{"compound": "CsAuHgSe₂", "space_group": "Cmme, #67", "method": "GW (G0W0 from HSE06)", "calculated band gap [eV]": 2.43}